Simulation summary

CdZn2BiSb (P-3m1), 2 + 2 superlattice
functional: r2SCAN-L
electronic density of states near the Fermi level (within about 0.4 eV): 0.306 states/eV per atom

Ti2SeS (P-6m2), 2 + 2 superlattice
functional: r²SCAN
electronic density of states near the Fermi level (within about 0.4 eV): 0.301 states/eV per atom

lanthanum iron ruthenium germanide (La₂FeRuGe₂) (No. 115), 1 + 1 superlattice
functional: GGA-PBEsol
electronic density of states near the Fermi level (within about 0.4 eV): 0.847 states/eV per atom
G_Hill: 36.37 GPa
VRH Young's modulus: 94.28 GPa
highest Γ-point phonon frequency of the simulation cell: 270.4 cm^-1
Poisson's ratio (Voigt–Reuss–Hill average): 0.296
polycrystalline longitudinal sound velocity: 4.019 km s⁻¹

hafnium silver nitride (Hf₂AgN) (No. 194)
functional: WC
electronic density of states near the Fermi level (within about 0.4 eV): 0.528 states/eV per atom

CaLaCu₂Si₂Ge₂ (No. 8), 2 + 2 superlattice
functional: r²SCAN
electronic density of states near the Fermi level (within about 0.4 eV): 0.305 states/eV per atom

Pt-Al-In compound PtAlIn (No. 129), 1 + 1 superlattice
functional: HSE12s
electronic density of states near the Fermi level (within about 0.4 eV): 0.332 states/eV per atom

molybdenum ruthenium silicide (MoRuSi) (No. 62)
functional: r²SCAN
electronic density of states near the Fermi level (within about 0.4 eV): 0.729 states/eV per atom

TaSbRh6 (P4/mmm), 2 + 2 superlattice
functional: OFR2
electronic density of states near the Fermi level (within about 0.4 eV): 0.659 states/eV per atom

Ti2CuAl3 (P-6m2)
functional: OFR2
electronic density of states near the Fermi level (within about 0.4 eV): 0.465 states/eV per atom

Ti2Co3Ir3 (R-3m), 1 + 1 superlattice
functional: DFT-LDA
electronic density of states near the Fermi level (within about 0.4 eV): 1.097 states/eV per atom

zirconium tantalum niobium nitride (ZrTaNbN) (No. 99), 1 + 1 superlattice
functional: GGA-PBEsol
electronic density of states near the Fermi level (within about 0.4 eV): 0.721 states/eV per atom

UCuP2 (P4/nmm)
functional: HSE
electronic density of states near the Fermi level (within about 0.4 eV): 0.337 states/eV per atom
spin polarisation in the vicinity of the Fermi level: 41.00 %
maximum local spin moment: 1.889 Bohr magnetons